Computed values

With PBE, we obtain for the (100) surface plane of NbWO4 (space group Cmmm, no. 65) (14.1 Å film) a DOS near E_F (about ±0.2 eV) of 0.536 states/eV per atom. With PBE+rVV10L, we obtain for orthorhombic tungsten phosphide a DOS near E_F (about ±0.2 eV) of 0.415 states/eV per atom. Calculations on the (101) surface plane of ThCr2Si2-type BaRh2As2 (7.7 Å film) with r²SCAN yield a DOS near E_F (about ±0.2 eV) of 0.257 states/eV per atom. With r²SCAN, we obtain for a (111) film of CeAl3 (about 10 Å thick, with La for the outermost Ce) a DOS near E_F (about ±0.2 eV) of 0.896 states/eV per atom. Calculations on the (111) surface of Cu (space group Fm-3m) (8.4 Å film) with PBE yield a DOS near E_F (about ±0.2 eV) of 0.342 states/eV per atom. Calculations on the (010) surface plane of ordered W0.5Mo0.5Si2 (space group Cmmm, no. 65) (15.6 Å film) with RPBE yield a DOS near E_F (about ±0.2 eV) of 0.285 states/eV per atom. With WC, we obtain for the (100) surface of NbMo (space group Cmmm) (11.3 Å film) a DOS near E_F (about ±0.2 eV) of 1.294 states/eV per atom. With PBEsol, we obtain for the (100) surface of Ru4Cu3Al3 (space group C2/m) (14.5 Å film) a DOS near E_F (about ±0.2 eV) of 0.795 states/eV per atom. Calculations on the (11-20) surface plane of CdPb (space group P-6m2, no. 187) (10.2 Å film) with PBEsol (remark: doubtful) yield a DOS near E_F (about ±0.2 eV) of 0.429 states/eV per atom. Calculations on the (10-10) surface plane of Ti2CN (space group P-3m1, no. 164) (10.4 Å film) with r²SCAN yield a DOS near E_F (about ±0.2 eV) of 0.503 states/eV per atom. With LDA, we obtain for the (0001) surface of C40 VSi2 (space group P6222) (8.4 Å film) a DOS near E_F (about ±0.2 eV) of 0.780 states/eV per atom, a spin polarization around the Fermi energy of -2.49 % and a max. atomic spin moment m_s of 0.870 Bohr magnetons. With PBE, we obtain for the (110) surface of B2 NiAl (space group Pm-3m) (6.1 Å film) a DOS near E_F (about ±0.2 eV) of 0.557 states/eV per atom. Calculations on the (110) surface plane of MgZrRuGa (space group F-43m, no. 216) (6.8 Å film) with PBEsol yield a DOS near E_F (about ±0.2 eV) of 0.752 states/eV per atom. With PBE, we obtain for the (010) surface plane of ZrRuSi2 (space group Pmc21, no. 26) (14.1 Å film) a DOS near E_F (about ±0.2 eV) of 0.633 states/eV per atom. With WC, we obtain for the (001) surface plane of Fe (iron) (space group Fm-3m, no. 225) (18.7 Å film) (remark: doubtful) a DOS near E_F (about ±0.2 eV) of 1.851 states/eV per atom. With PBE, we obtain for the (010) surface of TaNbC2 (space group C2/m) (4.7 Å film) a DOS near E_F (about ±0.2 eV) of 0.608 states/eV per atom. With PBE, we obtain for the (100) surface plane of AuCu2Sn (space group Ama2, no. 40) (4.4 Å film) a DOS near E_F (about ±0.2 eV) of 0.450 states/eV per atom. With LDA, we obtain for the (111) surface plane of Au (gold) (space group Fm-3m, no. 225) (11.8 Å film) a DOS near E_F (about ±0.2 eV) of 0.312 states/eV per atom. Calculations on the (110) surface plane of β-LiPb (7.6 Å film) with PBE (remark: doubtful) yield a DOS near E_F (about ±0.2 eV) of 0.363 states/eV per atom. Calculations on the (101) surface of C16 Zr2Ni (space group I4/mcm) (6.0 Å film) with PBEsol yield a DOS near E_F (about ±0.2 eV) of 1.205 states/eV per atom. With LDA, we obtain for a (100) film of AgAl3 (about 10 Å thick ({111} on the underlying cubic axes), with In for the outermost Al) (remark: doubtful) a DOS near E_F (about ±0.2 eV) of 0.414 states/eV per atom. Calculations on In3Te4 (space group R-3m, no. 166) with PBE+D3(BJ) yield a DOS near E_F (about ±0.2 eV) of 0.234 states/eV per atom. With PBE, we obtain for the (001) surface plane of WPdSi (space group Pnma, no. 62) (14.9 Å film) a DOS near E_F (about ±0.2 eV) of 0.526 states/eV per atom. With r²SCAN, we obtain for the (100) surface plane of NbO2 (niobium dioxide) (space group C2/m, no. 12) (12.2 Å film) a DOS near E_F (about ±0.2 eV) of 0.404 states/eV per atom. With PBEsol, we obtain for the (001) surface plane of Ta2C (tantalum hemicarbide) (space group Pbcn, no. 60) (10.7 Å film) a DOS near E_F (about ±0.2 eV) of 0.509 states/eV per atom. Calculations on the (001) surface plane of Hf2TiN3 (space group Immm, no. 71) (9.4 Å film) with rev-vdW-DF2 yield a DOS near E_F (about ±0.2 eV) of 0.500 states/eV per atom. With r²SCAN, we obtain for BaNiS2 (space group P4/nmm, no. 129) a DOS near E_F (about ±0.2 eV) of 0.382 states/eV per atom. Calculations on the (100) surface plane of TiNbO4 (space group Cmmm, no. 65) (9.9 Å film) with vdW-DF-cx yield a DOS near E_F (about ±0.2 eV) of 0.432 states/eV per atom. With r²SCAN, we obtain for the (111) surface plane of L12 TaIr3 (4.5 Å film) a DOS near E_F (about ±0.2 eV) of 1.124 states/eV per atom. Calculations on the (110) surface plane of V2ZnAl (space group P4/mmm, no. 123) (7.3 Å film) with PBE yield a DOS near E_F (about ±0.2 eV) of 0.706 states/eV per atom. With PBE+D3, we obtain for the (11-20) surface plane of AuCd (space group P-6m2, no. 187) (10.6 Å film) a DOS near E_F (about ±0.2 eV) of 0.332 states/eV per atom. Calculations on the (111) surface plane of LaIn3 (space group Pm-3m, no. 221) (8.3 Å film) with PBE yield a DOS near E_F (about ±0.2 eV) of 0.965 states/eV per atom.